DFT results

Task: estimate the transition-state theory on optB88-vdW//r2SCAN+rVV10 result for the reaction HfCp(NMe2)3 → C11H22HfN3* + H* (by C-H scission; HfCp(NMe2)3 = (cyclopentadienyl)tris(dimethylamido)hafnium) at a full inhibitor layer of 3-hexyne (bound by hexyne → C6H9* + ½ H2; 3.2 per nm²) on bare ruthenium(0001) (1.57 nm² cell, gas at 10 Pa) (remark: not checked against measurements; a product has no bond to the surface, and might desorb; assumes that the H is carried off; with estimated vibrations).
Answer: log10 of the net rate per site in s⁻¹ at 150 °C, ignoring competing reactions -17.5, log10 of the net rate per site in s⁻¹ at 250 °C, ignoring competing reactions -15.5 and log10 of the net rate per site in s⁻¹ at 350 °C, ignoring competing reactions -14.1

Task: estimate the DFT-r2SCAN result for O migration by the interstitial mechanism in TiSi2 in Cmcm (at the highest saddle for diffusion along [001], O next to 3 Si and 1 Ti).
Answer: lower vibrational energy ħω of O perpendicular to the migration path (host atoms fixed) 49 meV and ħω of O (stiffer of two modes perpendicular to the path, fixed host) 89 meV

Q: What does DFT (LDA) give for rock salt AlN with Zn on 12.5% of the cation sites and Si on 12.5% of the cation sites (stress-free, one quasi-random Al36Zn6Si6N48 cell) (remark: the same calculation in r2SCAN+rVV10 missed its lab check)?
A: The energy relative to the wurtzite phase is 323.1 meV per formula unit.

Task: estimate the HSE06 ΔSCF on r2SCAN+rVV10 geometries result for a C atom (bonded to H and 2 C; one of 4 alike) of intact adsorbed MgCp2 on clean (100) surface of silicon with p(2×2) ordering of buckled dimers (coverage 0.85 per nm²) (remark: not checked against measurements; partly dissociated, with a bond stretched by over 18%; less sure, as electrons probably drifted into a level that the hole pulls down).
Answer: C 1s binding energy shift relative to C bonded to H, 2 C and Mg in gas-phase MgCp2 -0.56 eV